[HSEsol] Cu₂UAs₂ (space group P-3m1): DOS near EF (about ±0.2 eV) = 0.122 states/eV per atom, spin polarization near the Fermi level = 99.80 %, largest local spin magnetic moment μ_spin = 1.894 Bohr magnetons
[AM05] Ti₃TaSi₄C₈ (space group R3m): DOS near EF (about ±0.4 eV) = 0.177 states/eV per atom
[HLE17] alpha-quartz SiO2 (space group P3221), +2.4% shear strain between [11-20] and [0001]: calculated band gap = 7.10 eV; vs expt.: unstrained SiO2 (quartz, P3121): band gap 9.0 eV (approximate)
[optB88-vdW] NbAl4 (space group I4/m) (remark: without LO-TO splitting): highest-frequency Γ mode without LO–TO splitting = 303 cm-1
[CHGNet 0.3.0 (machine-learned potential)] CaRhO6Br (space group P312): volume per atom = 13.2 Å3/atom
[HSE06] CdAu₆ (space group R-3): formation energy from the elements = -0.04 eV per atom
[HSE06] Sr₂S₃ (space group P-1): density ρ = 3.455 g/cc, average nearest-neighbor distance = 2.660 angstrom, a-axis length = 4.470 angstrom, b = 5.002 angstrom, c-axis length = 6.106 angstrom, avg. 1NN shell distance (S site) = 2.468 angstrom
[r²SCAN+D3(BJ)] BiTa₅ (space group Cmmm) (remark: doubtful: it includes the strain energy of another functional's geometry): formation energy from the elements = 0.13 eV per atom
[r²SCAN] Au₄Pd₄Zr (space group I4/mmm): formation energy from the elements = -0.42 eV per atom
[PBEsol] TiSnS₂Se₂, atomically thin sheet: minimum optical phonon frequency ω_min at the Γ point (imaginary modes negative) = 26.06 cm-1
[SevenNet-0 (machine-learned potential)] Co₂SrBaO₆ (space group P4/mmm), started as P4/mmm: minimum optical phonon frequency ω_min at the Γ point (imaginary modes negative) = -282.9 cm-1
[PBEsol+D3(BJ)] C₆H₂₂F₄N₂Sn (space group P-1): effective mass of electrons = 0.83 m_0
[GW (G0W0 from LDA)] InSH (space group Pm): calculated minimum vertical band gap = 2.741 eV
[r²SCAN] Ni₃PtRuCo₃ (space group Fmmm): DOS near EF (about ±0.4 eV) = 0.860 states/eV per atom, spin polarization near the Fermi level = -50.77 %, largest local spin magnetic moment μ_spin = 2.092 Bohr magnetons
[PBEsol+DMFT] Fe₃LaO₄ (space group Pm-3n): long-time d-shell moment in the paramagnet (maximum over sites) = 3.569 Bohr magnetons, instantaneous d-shell moment (maximum over sites) = 3.637 Bohr magnetons
[r²SCAN] CdTiN2 (space group P3m1): volume per atom = 12.1 Å3/atom
[HSE06] AlCd₂CuTe₄ (space group I-42m): bulk modulus B = 44 GPa
[PET-OMAD-S (machine-learned potential)] GeC (space group P-4m2) (remark: doubtful: it relaxed to a cell whose proportions differ from the given one's by over 8%): volume per atom = 12.2 Å3/atom
[SevenNet-l3i5 (machine-learned potential)] CsRuO3 (space group R-3m): minimum optical phonon frequency ω_min at the Γ point (imaginary modes negative) = -108.3 cm-1
[SevenNet-l3i5 (machine-learned potential)] AlW₄Ti₅ (space group P4/mmm): minimum optical phonon frequency ω_min at the Γ point (imaginary modes negative) = 48.12 cm-1
[HSE06] NbHfSe₄ (space group P-3m1): DOS near EF (about ±0.4 eV) = 0.299 states/eV per atom
[HSE06] InNa₂BS₄ (space group I-4): density ρ = 2.891 g/cc, average nearest-neighbor distance = 2.217 angstrom, a-axis length = 6.192 angstrom, c-axis length = 8.984 angstrom, avg. NN distance at the Na site (4 neighbors) = 2.795 angstrom
[PBEsol] PbCdAsSb (space group I2₁2₁2₁): DOS near EF (about ±0.2 eV) = 0.129 states/eV per atom
[r²SCAN] ScBiOS₂ (space group P4/nmm): effective mass of electrons = 0.48 m_0